Calculated properties

optB88-vdW gives the (100) surface of Pd₂Pt₂Ca₂P₃ (space group I-4m2, No. 119) (6.1 Å film) (remark: doubtful: it includes the strain energy of another functional's geometry) a surface energy per unit area of 1.38 J/m^2.
r2SCAN predicts that AgPd₃Hf₂ (space group P4mm, No. 99) has a DOS near EF (about ±0.4 eV) of 0.371 states/eV per atom.
PET-MAD-S 1.6 (machine-learned potential) predicts that Bi₃Pd₂Sr₂ (space group C2/m, No. 12) has a wavenumber of the lowest-lying optical phonon at the Brillouin zone centre (negative if imaginary) of 39.33 cm⁻¹.
rSCAN predicts that the (110) surface of SnZrS₄ (space group Imma, No. 74) (5.1 Å film) has a CBM depth below vacuum of 4.74 eV.
r2SCAN gives P(As) in KRb₂As (space group P6₃/mmc, No. 194) (1 in 8) an energy of substitution of 0.50 eV.
r2SCAN gives the (100) surface of Zn₂Pd₅Si (space group Pbam, No. 55) (5.4 Å film) a DOS near EF (about ±0.2 eV) of 0.402 states/eV per atom.
r2SCAN predicts that a neutral Ba interstitial in BaCaAu2As2 (space group P-3m1) (24-atom cell) has a largest host-atom relaxation distance of 3.392 Å.
r2SCAN predicts that Pt(Sn)⁰ (site 2 of 3) in Sn₄Pt₃RhCa₂ (space group P-4m2, No. 115) (30-atom cell, from the pure elements) has a defect formation energy of 0.50 eV.
HSE06 gives As substituting for Se in Mg3HgSe4 (space group P-43m) (1 in 16) a theoretical largest eigenvalue gap in the neighborhood of the Fermi level of 1.944 eV and a theoretical HOMO-LUMO energy gap ΔEHL of 0.000 eV.
r2SCAN predicts that the (110) surface of AlCuIrHf (space group F-43m, No. 216) (6.6 Å film) has a nearest-neighbor distance averaged over all atoms of 2.614 Å, a slab thickness between the outermost nuclei of 4.536 Å and a minimum atomic pair distance r_min of 2.563 Å.
LAK gives KGeH₃ (space group P2₁/m, No. 11) an average volume per atom of 16.8 Å^3/atom.
r2SCAN+D3(BJ) predicts that As(Bi) in Bi₂Sr₃Se₆ (space group R-3m, No. 166) (1 in 6) has an energy of substitution of 1.12 eV.